When Sr3SbBr3 in I4_132 is calculated with r2SCAN meta-GGA, the incompressibility is 18 GPa. We ran a fit to the RPA's screening (on r2SCAN's bands) on BeCd4Te5 in I-4 and found that its inverse screening length is 1.15 Å⁻¹. We ran r2SCAN meta-GGA on ThNTe in P4/nmm and found that its magnetic moment per atom is 0.00 μ_B/atom. We ran r2SCAN+U on TlNi2GeVO7 in R-3 and found that its shear modulus G is 22 GPa and its Young's modulus is 60 GPa. We ran r2SCAN+D4 on GeSi4H2 in P-3m1 and found that its D_calc is 2.46 g cm⁻³ and its energy above the lowest-energy combination of other phases is 38 meV atom⁻¹. When MgCaS2 in R-3m is calculated with r2SCAN+rVV10, the shear modulus G is 47 GPa and the Young's modulus is 115 GPa. When Al7Ga6MoSb6As7O in P1 is calculated with r2SCAN+rVV10, the cell volume per atom is 24.6 Å³/atom. We ran r2SCAN meta-GGA on β-GaS in P63/mmc and found that its incompressibility is 24 GPa. In the lab, it shows a bulk modulus of 37 GPa. When CdHgP4 in P2_1/c is calculated with HSE06 hybrid DFT, the computed band-gap energy is 0.95 eV. When the AlInCl4 (100) surface in P2_12_12_1 is calculated with r2SCAN meta-GGA, the surface energy per unit area is 0.05 J m-2. When (NH4)2Mo7S14·2NH3 in Pm is calculated with r2SCAN+rVV10, the D_calc is 3.57 g cm⁻³, the energy above the lowest-energy combination of other phases is 24 meV atom⁻¹ and the E_coh is 4.17 eV per atom. When LiNdW2O8 in I-4 is calculated with r2SCAN meta-GGA, the D_calc is 6.88 g cm⁻³ and the energy above the lowest-energy combination of other phases is 21 meV atom⁻¹. When Ac3CsSb2Te2 in R-3m is calculated with r2SCAN+rVV10, the heat of formation is -1.64 eV per atom. When CuBe2 in Fd-3m is calculated with r2SCAN meta-GGA, the heat of formation is -0.15 eV per atom. We ran r2SCAN meta-GGA on FeB3 in P2_1/m and found that its cell volume per atom is 7.2 Å³/atom. We ran r2SCAN meta-GGA on the BeNi4Ta (01-12) surface in R3m (no spin) and found that its surface energy per unit area is 2.59 J m-2.